Computed values

## NiZrF7 (P21)
r2SCAN+U+rVV10 results
D_calc: 4.36 g/cm^3
E_hull (compound itself excluded from the hull): 61 meV per atom

## Hf2O7W (P-1, no. 2)
DFT-r2SCAN results
D_calc: 8.79 g/cm^3
E_hull (compound itself excluded from the hull): 39 meV per atom
cohesive energy (E_coh): 7.23 eV/atom

## Li2Mg2MnMo2NiO8 (C222, no. 21)
r2SCAN+U results
D_calc: 5.24 g/cm^3

## Pt2Sb3V (Cm, no. 8)
r2SCAN+rVV10 results
D_calc: 10.61 g/cm^3
E_hull (compound itself excluded from the hull): 65 meV per atom
cohesive energy (E_coh): 4.73 eV/atom
N(E_F): 0.35 per eV per atom

## Bi2IrTe5 (R-3m, no. 166)
r2SCAN+rVV10 results
D_calc: 8.36 g/cm^3
E_hull (compound itself excluded from the hull): 64 meV per atom
cohesive energy (E_coh): 3.38 eV/atom
N(E_F): 0.14 per eV per atom

## Au3Ni2Y (Pca21, no. 29)
DFT-r2SCAN results
D_calc: 13.34 g/cm^3
E_hull (compound itself excluded from the hull): 68 meV per atom
cohesive energy (E_coh): 4.39 eV/atom
N(E_F): 0.35 per eV per atom

## AuCrMoO6Ti (P21/c, no. 14)
r2SCAN+U results
D_calc: 6.75 g/cm^3
E_hull (compound itself excluded from the hull): 71 meV per atom
N(E_F): 0.05 per eV per atom

## Zr9C (Cmcm)
DFT-r2SCAN results
D_calc: 6.42 g/cm^3
cohesive energy (E_coh): 6.06 eV/atom
N(E_F): 0.781 per eV per atom

## Cu2Mo2O5 (P2/m, no. 10)
DFT-r2SCAN results
D_calc: 5.83 g/cm^3
E_hull (compound itself excluded from the hull): 79 meV per atom
cohesive energy (E_coh): 5.26 eV/atom
N(E_F): 0.24 per eV per atom

## As2S5 (Fdd2, no. 43)
r2SCAN+rVV10 results
D_calc: 2.67 g/cm^3
E_hull (compound itself excluded from the hull): 65 meV per atom
cohesive energy (E_coh): 3.13 eV/atom

## Cu2LaPd (Pnma, no. 62)
r2SCAN+rVV10 results
D_calc: 8.43 g/cm^3
E_hull (compound itself excluded from the hull): 79 meV per atom
cohesive energy (E_coh): 4.59 eV/atom
N(E_F): 0.61 per eV per atom

## RbGdCdSe3 (Cmcm)
r2SCAN+rVV10 results
D_calc: 5.50 g/cm^3
E_hull (compound itself excluded from the hull): 17 meV per atom
cohesive energy (E_coh): 3.99 eV/atom

## P5Ti2V3 (Cmcm, no. 63)
r2SCAN+rVV10 results
D_calc: 4.54 g/cm^3
E_hull (compound itself excluded from the hull): 97 meV per atom
cohesive energy (E_coh): 5.23 eV/atom
N(E_F): 0.44 per eV per atom

## SrMoSiO6 (Pc)
DFT-r2SCAN results
D_calc: 4.03 g/cm^3
E_hull (compound itself excluded from the hull): 130 meV per atom
cohesive energy (E_coh): 5.96 eV/atom

## HgSbSe (R-3m, no. 166)
r2SCAN+D4 results
D_calc: 7.41 g/cm^3
E_hull (compound itself excluded from the hull): 142 meV per atom
N(E_F): 0.24 per eV per atom

## B3Y4 (Pmma, no. 51)
DFT-r2SCAN results
D_calc: 4.60 g/cm^3
E_hull (compound itself excluded from the hull): 24 meV per atom
cohesive energy (E_coh): 5.39 eV/atom
N(E_F): 0.48 per eV per atom

## HfV6Rh (P21/m)
DFT-r2SCAN results
D_calc: 8.34 g/cm^3
E_hull (compound itself excluded from the hull): 31 meV per atom
cohesive energy (E_coh): 5.20 eV/atom
N(E_F): 1.05 per eV per atom

## CuRu (Pmma, no. 51)
DFT-r2SCAN results
D_calc: 10.84 g/cm^3
E_hull (compound itself excluded from the hull): 31 meV per atom
cohesive energy (E_coh): 5.06 eV/atom
N(E_F): 0.57 per eV per atom

## AsInMnO5 (P4/nmm, no. 129)
r2SCAN+U+rVV10 results
D_calc: 5.13 g/cm^3
E_hull (compound itself excluded from the hull): 115 meV per atom

## Ca3Co2O5 (P-3m1, no. 164)
r2SCAN+U results
D_calc: 4.44 g/cm^3
E_hull (compound itself excluded from the hull): 90 meV per atom

## BClGeN2 (P1, no. 1)
r2SCAN+rVV10 results
D_calc: 2.84 g/cm^3
E_hull (compound itself excluded from the hull): 44 meV per atom
cohesive energy (E_coh): 5.15 eV/atom

## Ge3Ni (P-3m1, no. 164)
DFT-r2SCAN results
D_calc: 6.53 g/cm^3
E_hull (compound itself excluded from the hull): 58 meV per atom
cohesive energy (E_coh): 4.15 eV/atom
N(E_F): 0.25 per eV per atom

## K2OPr2Sb2 (I4/mmm, no. 139)
DFT-r2SCAN results
D_calc: 4.53 g/cm^3
E_hull (compound itself excluded from the hull): 59 meV per atom
N(E_F): 0.16 per eV per atom

## Mn7C (Cmmm)
DFT-r2SCAN results
D_calc: 6.14 g/cm^3
E_hull (compound itself excluded from the hull): 19 meV per atom
cohesive energy (E_coh): 3.80 eV/atom
N(E_F): 0.58 per eV per atom